1. WC (P-6m2), freestanding nanowire (growth direction [0001], diameter 1.06 nm), 24 atoms per repeat, as W12C12: r²SCAN (remark: not checked against measurements; magnetic here, unlike the bulk, perhaps spuriously) formation energy per atom relative to the parent bulk crystal at 0 K 0.887 eV/atom, excess energy per unit nominal surface area at 0 K 3.60 J m⁻²
2. gaseous ReCl3, name: rhenium trichloride: binary-encounter-Bethe (BEB) theory on Hartree-Fock orbitals with an ωB97M-V threshold (remark: not checked against measurements; Hartree-Fock's electronic state may differ from DFT's) total ionisation cross section σ_ion for 70 eV electrons 13.4 Å², total ionisation cross section σ_ion for 100 eV electrons 13.0 Å², total ionisation cross section σ_ion for 200 eV electrons 10.2 Å², total ionisation cross section σ_ion for 500 eV electrons 5.97 Å², total ionisation cross section σ_ion for 1000 eV electrons 3.61 Å²
3. initially bare Cu(100), after adsorbing 1.0 O per nm², reaction H2O(g) → O(surface) + H2(g), 1.01 nm² cell: r²SCAN+rVV10 (remark: this method missed its lab check) mean ΔE_rxn from zero up to this coverage 0.17 eV
4. a free-standing (001) film of 6 cation layers cut from polar orthorhombic (Pca21) HfO2, polar axis c, 1×2 cell, with 2 × (OH⁻ added on the positive face and H⁺ added on the negative face), doped with 2 In for Hf and 1 O vacancy per 52 Å² cell, dopants in the outermost cation layer at the polarization's negative face: r²SCAN+rVV10 (remark: not checked against measurements) average ECN of In 4.9, average nearest-neighbor bond length of In 2.115 Å, average Bader charge of In 1.92 e, nearest-neighbor In–In distance 3.68 Å, d_min(In–V_O) 2.19 Å, mean change in the vectors of bonds distant from the dopant sites 0.01 Å
5. ZrSiO4 (I41/amd), vacancy on the Zr sublattice (V_Zr), charge -3, spin 1/2, about Cs symmetry, nucleus: O with 1 Si at 1.69 Å and 1 Zr at 2.37 Å, with the most spin: HSE (remark: this charge is never the stable one; the state is in doubt) principal component of A(¹⁷O) with the smallest absolute value 90.0 MHz, intermediate-magnitude principal value of the ¹⁷O hyperfine tensor 93.5 MHz, largest-magnitude principal value of the ¹⁷O hyperfine tensor -300 MHz, A_iso^core(¹⁷O) 110 MHz
6. methylated amorphous SiO2 as a model for SiOCH, with 2.8 Si–CH3 nm⁻² and 1.4 OH nm⁻², reaction O-H* + MoOCl4 → O-MoOCl3* + HCl, 1.45 nm² cell: ωB97M-V//r²SCAN+rVV10 (remark: r2SCAN+rVV10 missed its lab check on barriers; one patch of a glass that a learned potential made; the slab may have a lower form) barrier height measured from the adsorbed state 0.83 eV, apparent activation energy relative to the separated reactants -0.03 eV
7. LiPt (P-6m2), r2SCAN structure: r²SCAN + Boltzmann transport with a constant relaxation time (remark: this method missed its lab check on Hall coefficients for a constant mean free path; the mean Hall coefficient's sign depends on the scattering that is assumed; so anisotropic that a polycrystal's value can lie far from the mean) weak-field ordinary Hall coefficient at 295 K with the magnetic field along the a axis -0.654 ×10⁻¹⁰ m³/C, low-field ordinary Hall coefficient R_H at 295 K for B ∥ c 2.17 ×10⁻¹⁰ m³/C, ordinary Hall coefficient R_0 in the weak-field limit at 295 K, averaged over directions (negative for electron-like carriers) 0.288 ×10⁻¹⁰ m³/C
8. 5-atom Sn cluster on the bare TiN(100) surface, lowest form found, unreacted with the surface: r²SCAN+rVV10 (remark: this method missed its lab check; a larger cell may hold a lower, longer shape) island binding energy per atom with respect to well-separated adatoms (> 0 if bound) 0.19 eV, single-atom removal energy, referenced to an isolated adatom on the surface 0.12 eV, average binding energy per atom of the supported cluster, free-atom reference (positive = bound) 3.20 eV, reaction energy for dissociation into adsorbed fragments of 3 and 2 atoms -0.03 eV
9. SiH2I2 adsorbed on Ru/Si-terminated CsCl-type RuSi(110): rev-vdW-DF2 shortest Si-Ru distance (adsorbate Si, surface Ru) 2.41 Å, shortest H-Ru distance (adsorbate H, surface Ru) 1.68 Å, I–Si bond length in the adsorbate 2.50 Å, length of the longest Si-H bond within the adsorbed species 1.85 Å
10. gas-phase ion-pair formation e⁻ + Mo(cod) → Mo⁻ + cod⁺ + e⁻, cod: 1,5-cyclooctadiene: ωB97M-V//ωB97X-D3(BJ) (remark: not checked against measurements) thermodynamic threshold energy at 0 K 9.48 eV
11. SiF2I2* on Si-terminated t-WSi2(112): detailed balance with unit sticking on rev-vdW-DF2 (remark: this method missed its lab check on binding energies) desorption rate constant at 200 °C, log10(k/s⁻¹) 11.7, desorption rate constant at 300 °C, log10(k/s⁻¹) 12.6, desorption rate constant at 400 °C, log10(k/s⁻¹) 13.1
12. GaN (F-43m), glide on (111) with slip vector 1/2[1-10], in the glide set: PBEsol on r²SCAN geometries (remark: not checked against measurements) γ_usf, relaxed parallel as well as perpendicular to the slip plane 1775 mJ/m²
13. bare amorphous InGaZnO4 substrate, Cl atom (bonded to Ti, and to In of the surface) of intact adsorbed TiCl4, coverage 0.86 per nm²: PBEsol ΔSCF on r²SCAN+rVV10 geometries (remark: its lab check passed, but had no case like this; one small patch, and a learned potential made the glass) Cl 2p3/2 XPS binding energy referred to the vacuum level of the surface before adsorption and calibrated to a single measured peak 204.65 eV
14. β-Si3N4, Si-site Zn (Zn_Si), charge 0, spin 1, about Cs symmetry, nucleus: Zn with 4 N at 1.89 to 1.99 Å, part of the defect, 1.95 Å from the atom with the most spin: HSE (remark: the isotropic part lacks core polarization) a_iso(⁶⁷Zn) -17.6 MHz, axial component (A∥ − A_iso)/2 of the ⁶⁷Zn hyperfine tensor -0.81 MHz
15. CF3CH + F⁺ + 2e⁻ channel in the electron ionization of gas-phase CF3CHF, parent molecule: 1,2,2,2-tetrafluoroethyl radical: r²SCAN-D4//ωB97X-D3(BJ) (remark: not checked against measurements) thermodynamic threshold energy at 0 K 22.63 eV
16. Ti grain-boundary diffusion in the (10-11)[1-210] symmetric tilt GB of HCP Ru: RPBE (remark: the same calculation in r2SCAN missed its lab check) diffusion barrier of the Ti_RuV_Ru pair along [1-210] 1.66 eV, diffusion barrier of the Ti_RuV_Ru pair along [10-1-2] 2.31 eV
17. amorphous In-Ga-Zn-O (In:Ga:Zn = 2:1:1), Ga atom (bonded to 4 O; 2.31 Å from the defect) at an O vacancy (charge +2; the missing O was bonded to 1 In and 2 Ga; nearest metals Ga at 2.3 Å, In at 2.5 Å, Ga at 2.6 Å, In at 3.1 Å and In at 3.6 Å): r²SCAN (remark: such values missed their lab check; a learned potential made the glass) ⁷¹Ga NMR quadrupolar coupling parameter C_Q 22.5 MHz, asymmetry parameter η of the electric field gradient tensor 0.56
18. 3C-SiC (F-43m), C-site Zr (Zr_C), charge +2, Zr relaxed off the site, like an interstitial beside a vacancy, no free-carrier scattering, 1e20 defects/cm³: HSE06 (partly with r²SCAN force constants) + T-matrix and Boltzmann transport (remark: the same calculation in r2SCAN missed its lab check on dopants that give free carriers; the defect's scattering is probably a little low; may not be converged in the phonon mesh; from a small supercell, whose images affect the defect strongly) κ_L at 200 K 215 W/(m K), κ_L at 400 K 130 W/(m K), κ_L at 600 K 98.2 W/(m K)
19. amorphous In-Ga-Zn-O (In:Ga:Zn = 1:1:4), O atom (neighbours Zn at 1.93 Å (which has 4 O), Zn at 1.96 Å (4 O), Zn at 1.98 Å (3 O), Zn at 2.01 Å (4 O); 2.6 Å from the defect) at an O vacancy holding one H (charge +1; as H on metal; the missing O was bonded to 1 In and 3 Zn; nearest metals Zn at 1.7 Å, Zn at 1.9 Å, In at 2.2 Å, Zn at 2.5 Å and Ga at 3.6 Å): LAK ΔSCF on r²SCAN geometries (remark: not checked against measurements; a learned potential made the glass; without the cell's charged background, about 0.2 eV higher per unit of positive charge) O 1s core-level binding energy shift relative to the O average in the defect-free film 0.11 eV
20. the reaction CH2CNHCH* → CH2CNHC* + H* on Co(0001): rev-vdW-DF2 (remark: this method missed its lab check) barrier height from the adsorbed reactant to the transition state 0.58 eV
21. Pd2Al3 (P-3m1), randomly placed Pd atoms on Al sites, 6.0 per 100 lattice sites, or 10% of the Al sites: GGA-PBEsol N(E_F) 0.32 states/(eV atom)
22. gaseous PtF2, 10 Pa in 100 Pa of N2: unimolecular rate theory on PBE0-D3(BJ) (remark: the same calculation in ωB97M-V missed its lab check on main-group rates; spin-orbit coupling is treated only roughly) lg(k_upper / s⁻¹) at 100 °C, one-step unimolecular decomposition, sum over channels -48.1, lg(k_upper / s⁻¹) at 200 °C, one-step unimolecular decomposition, sum over channels -35.7, lg(k_upper / s⁻¹) at 300 °C, one-step unimolecular decomposition, sum over channels -27.6, lg(k_upper / s⁻¹) at 400 °C, one-step unimolecular decomposition, sum over channels -22.0
23. MgO (Fm-3m), B on Mg's site, charge 0, spin 1/2, about C3v symmetry, nucleus: O with 6 Mg at 2.04 to 2.13 Å, 4.18 Å from the atom with the most spin, mean of 6 alike: HSE l = 1 component of the spin population in the atom's PAW sphere 0.001 electrons
24. electron-induced heterolytic cleavage C2F5COF → CF3CFCFO⁺ + F⁻ in the gas phase, parent molecule: pentafluoropropionyl fluoride: r²SCAN-D4//ωB97X-D3(BJ) (remark: not checked against measurements) thermodynamic threshold energy at 0 K 11.34 eV
25. diamond (C), substitutional S (S_C): r²SCAN with HSE06 band edges (remark: an unsure finite-size correction; the host's gap may be too narrow) ε(+/2+) − E_v 2.55 eV, E_c − ε(+/2+) 2.75 eV
26. sapphire (Al2O3), N–C complex (N_O–C_Al), charge -1, spin 1/2, about C1 symmetry, nucleus: Al with 6 O at 1.75 to 2.13 Å, 3.12 Å from the atom with the most spin: DD-PBE0 on HSE06 geometries (remark: this charge is never the stable one; the sign means little, as η is near 1) ²⁷Al C_Q -8.15 MHz
27. gaseous C5Me5H, name: pentamethylcyclopentadiene: ωB97M-V//ωB97X-D3(BJ) energy change on structural relaxation of the cation after vertical ionization -0.21 eV
28. bare W(110), reaction SiH2I2 → SiH2I* + I* at a full inhibitor layer of aniline (bound by aniline → C6H6N* + ½ H2; 2.0 per nm²), 1.48 nm² cell: r²SCAN+rVV10 (remark: not checked against measurements) energy change of reaction from isolated reactants to adsorbed products -3.53 eV
29. the gas-phase dissociative ionization e⁻ + CoCp(OH2) → CoCp⁺ + H2O + 2 e⁻: B2GP-PLYP-D3(BJ)//ωB97X-D3(BJ) (remark: not checked against measurements) thermodynamic threshold energy at 0 K 7.91 eV
30. amorphous In-Ga-Zn-O (In:Ga:Zn = 5:1:3), O atom (bonded to 1 In and 3 Zn; 2.74 Å from the defect) at interstitial H (charge +1; as a hydroxyl; nearest metals Zn at 2.3 Å, In at 2.6 Å, In at 2.7 Å, In at 2.8 Å and In at 2.9 Å): LAK on r²SCAN geometries (remark: such values missed their lab check; a learned potential made the glass) nuclear quadrupole coupling constant C_Q of ¹⁷O -1.80 MHz
31. titanium-doped tetragonal-phase Hf0.5Zr0.5O2 (P42/nmc), doping level 3.12% of cation sites, stress-free, one quasi-random Zr16Hf15TiO64 cell: r²SCAN+rVV10 (remark: not checked against measurements) shortest axis of the pseudocubic unit cell 5.059 Å, middle pseudocubic lattice parameter 5.061 Å, longest cell edge in the pseudocubic setting 5.188 Å
32. Mo(CO)6* → Mo(CO)5* + CO* on Mo(110) precovered with 4.6 O atoms/nm², 1.75 nm² cell: RPBE//rev-vdW-DF2 barrier height from the adsorbed reactant to the transition state 0.40 eV, apparent activation energy relative to the gas-phase reactant -1.26 eV, change in transition-state energy from the clean surface, with both energies relative to the gas 0.88 eV